Simulation summary

CuAu-I ordered In0.5Ga0.5As in P-4m2, substitutional Sc on the Ga site, In and Ga in alternate (001) planes (the real alloy is mostly random), charge 0, atom: Ga with 4 As at 2.45 to 2.48 Å, 4.2 Å from the defect by HSE06 ΔSCF on r2SCAN geometries (remark: such values missed their lab check, which had only other elements; one k-point can split like atoms by about 0.3 eV) => Ga 2p binding energy shift with respect to the pristine bulk -0.02 eV
bare RuAl(110), C atom (bonded to H and 2 C, and to Ru of the surface; one of 3 alike) of intact adsorbed Pt(MeCp)Me3, coverage 1.00 per nm² by r2SCAN+rVV10 (remark: partly dissociated, with a bond stretched by over 18%; at best metastable, as a reacted form is lower) => bond distance R(C–H) 1.09 Å, smallest bonded C–C distance 1.44 Å, largest bonded C–C distance 1.48 Å, r(C_ads–Ru_surf) 2.22 Å, z coordinate relative to the highest non-hydrogen atom of the slab without adsorbate 2.1 Å